{"formula": "orthorhombic Al₂In₂SbAs₂P", "sg": "No. 25", "case": "3 + 3 superlattice", "xc": "SevenNet-0 (machine-learned potential)", "formation energy [eV per atom]": -0.30}
{"formula": "HfSn3Se8", "sg": "R-3m", "xc": "MACE-MPA-0 (machine-learned potential)", "formation energy [eV per atom]": -0.58}
{"formula": "rhombohedral NbTaNa₂O₆", "sg": "No. 146", "xc": "PBE", "formation energy [eV per atom]": -2.58}
{"formula": "monoclinic Ga₃Al₃Sb₂As₄", "sg": "No. 6", "case": "1 + 1 superlattice", "xc": "PET-OMAD-S (machine-learned potential)", "formation energy [eV per atom]": -0.26}
{"formula": "monoclinic ordered Sn₀.₂₅Ge₀.₇₅Se", "sg": "No. 6", "xc": "PBEsol", "formation energy [eV per atom]": -0.28}
{"formula": "triclinic Ge₂SnSiO₈", "sg": "No. 1", "case": "2 + 2 superlattice", "xc": "MACE-MPA-0+D3(BJ) (machine-learned potential)", "formation energy [eV per atom]": -2.03}
{"formula": "tetragonal Au₂NaKRb₄O₂", "sg": "No. 123", "case": "2 + 2 superlattice", "xc": "PBEsol", "formation energy [eV per atom]": -0.67}
{"formula": "tetragonal LiRbS", "sg": "No. 129", "xc": "PBEsol", "formation energy [eV per atom]": -1.23}